Computed values

We ran HSE12s on Ni substituting for Ru (site 1 of 3) in Sc6Ru5Fe (C2/m) (1 in 10) and found that its N(E) within ~0.4 eV of E_F is 0.441 states/eV per atom, its spin polarization P close to the Fermi level is -14.10 %, its total spin magnetic moment of the cell is 5.156 μ_B and its maximum local spin moment is 3.374 μ_B. When HfZr2NbTe8 (P-1) is calculated with optB88-vdW, the N(E) within ~0.4 eV of E_F is 0.467 states/eV per atom. We ran r2SCAN meta-GGA on VHfNbC3 (P3m1) and found that its N(E) within ~0.4 eV of E_F is 0.316 states/eV per atom. We ran r2SCAN meta-GGA on a Sb-on-Sn substitution (site 5 of 5) in ordered Sn0.5Ge0.4Si0.1 (Cm) (6.67% Sb doping) and found that its N(E) within ~0.4 eV of E_F is 0.187 states/eV per atom. We ran HSE06 hybrid DFT on La8As5S3 (R-3m) and found that its N(E) within ~0.4 eV of E_F is 0.269 states/eV per atom. We ran HSE06 hybrid DFT on Cd substituting for Zr (15-fold site) in Mn5Si3-type Zr5Si3 (P63/mcm) (1 in 20) and found that its N(E) within ~0.4 eV of E_F is 0.381 states/eV per atom. When a Cd-on-Al substitution in PdGa4Al (I4/mcm) (12.5% Cd doping) is calculated with r2SCAN meta-GGA, the N(E) within ~0.4 eV of E_F is 0.243 states/eV per atom. When a F-on-N substitution (next to 3 Mo and 3 Ru) in TiMo2RuN4 (P-3m1) (substitution level 1/16) is calculated with DFT (PBEsol), the N(E) within ~0.4 eV of E_F is 0.548 states/eV per atom. When Te substituting for Ta in 2H-TaSe2 (P63/mmc) (1 in 8) is calculated with rVV10 (remark: doubtful: the cells may differ in a second way, such as a distortion that only some of them made, so their differences needn't come from the stated change), the N(E) within ~0.4 eV of E_F is 0.577 states/eV per atom. When a N-on-C substitution in a sheet of Nb2CSe2 (substitution level 1/9) is calculated with r2SCAN meta-GGA, the N(E) within ~0.4 eV of E_F is 0.236 states/eV per atom. We ran r2SCAN meta-GGA on SrHfPd2 (P4/mmm) and found that its N(E) within ~0.4 eV of E_F is 0.564 states/eV per atom. When a neutral vacant Cu site in Pt3Cu2 (R-3m) (35-atom simulation cell) is calculated with DFT (PBEsol), the N(E) within ~0.4 eV of E_F is 0.878 states/eV per atom. We ran r²SCAN+SOC on Hf5Ir3 (P63/mcm) and found that its N(E) within ~0.4 eV of E_F is 0.817 states/eV per atom. We ran optB88-vdW+U on a Bi-on-P substitution in Cr6AlP (Pm-3) (substitution level 1/4) and found that its N(E) within ~0.4 eV of E_F is 0.726 states/eV per atom. We ran HSEsol on a Cd-on-Ti substitution in Ti2Ag (I4/mmm) (10% Cd doping) and found that its N(E) within ~0.4 eV of E_F is 0.438 states/eV per atom. We ran DFT-LDA on In3NAsSb (Cm) and found that its N(E) within ~0.4 eV of E_F is 0.140 states/eV per atom. We ran DFT-LDA on a neutral vacant S site (site 1 of 2) in ordered La3AsSe0.5S1.5 (C2/m) (36-atom simulation cell) and found that its N(E) within ~0.4 eV of E_F is 0.448 states/eV per atom. We ran vdW-DF-C09 on MoOI2Cl2 (P1) and found that its N(E) within ~0.4 eV of E_F is 0.475 states/eV per atom. When a Ti-on-Mo substitution in Mo2Ga2C (P63/mmc) (substitution level 1/16) is calculated with DFT (PBEsol), the N(E) within ~0.4 eV of E_F is 0.438 states/eV per atom. We ran DFT (PBEsol) on a S-on-O substitution (4-fold site) in Ni3O8 (R-3) (substitution level 1/24) (remark: not the ground state; doubtful) and found that its N(E) within ~0.4 eV of E_F is 0.469 states/eV per atom, its spin polarization P close to the Fermi level is -12.31 %, its total spin magnetic moment of the cell is 0.475 μ_B and its maximum local spin moment is 1.192 μ_B. We ran r2SCAN meta-GGA on RuCoCu4Au3 (Imm2) and found that its N(E) within ~0.4 eV of E_F is 0.506 states/eV per atom, its spin polarization P close to the Fermi level is -41.23 % and its maximum local spin moment is 2.181 μ_B. We ran HSE06 hybrid DFT on Ga substituting for Al (next to 3 Ni and 3 Pd) in Zr2PdNi3Al2 (P3m1) (1 in 8) and found that its N(E) within ~0.4 eV of E_F is 0.470 states/eV per atom. We ran r2SCAN meta-GGA on a neutral Se vacancy (site 2 of 3) in Sc5TeSe5 (P-1) (33-atom cell) and found that its N(E) within ~0.4 eV of E_F is 0.474 states/eV per atom. When a neutral Ir vacancy (6-fold site) in MgIr2 (P63/mmc) (36-atom cell) is calculated with r²SCAN+D3(BJ)-ATM, the N(E) within ~0.4 eV of E_F is 0.717 states/eV per atom. When Ag substituting for Pt in Pt2B (P63/mmc) (1 in 16) is calculated with vdW-DF-cx, the N(E) within ~0.4 eV of E_F is 0.465 states/eV per atom. We ran r2SCAN meta-GGA on Sn8Ge7Si (P1) (remark: doubtful) and found that its N(E) within ~0.4 eV of E_F is 0.097 states/eV per atom. We ran r²SCAN+D3(BJ)-ATM on Ag2Zn8Ga (C2/m) and found that its N(E) within ~0.4 eV of E_F is 0.265 states/eV per atom. When a neutral P interstitial in Sr2Pt6BP (R-3m) (30-atom simulation cell) is calculated with AM05, the N(E) within ~0.4 eV of E_F is 0.384 states/eV per atom. We ran r2SCAN meta-GGA on a P-on-Se substitution in Cu3AsSe4 (P-43m) (6.25% P doping) and found that its N(E) within ~0.4 eV of E_F is 0.450 states/eV per atom. We ran DFT (PBEsol) on Hf3Ni2Zn9 (Immm) and found that its N(E) within ~0.4 eV of E_F is 0.481 states/eV per atom. We ran r2SCAN meta-GGA on a neutral Nb antisite on the Zr site (site 1 of 2) in HfZr2NbN4 (I-4m2) (32-atom simulation cell) and found that its N(E) within ~0.4 eV of E_F is 0.382 states/eV per atom. We ran r²SCAN+D3(BJ)-ATM on tistarite (titanium(III) oxide) and found that its N(E) within ~0.4 eV of E_F is 0.527 states/eV per atom.